## [Sb(OH)(H2O)4]2+ cation in aqueous media, five-coordinate, distorted square pyramid, S = 0
ωB97M-V/SMD//B3LYP-D4 with no outer waters results
Wiberg bond order from Sb to hydroxide: 0.78
lowest Wiberg bond order from Sb to water: 0.30
highest Wiberg bond order from Sb to water: 0.31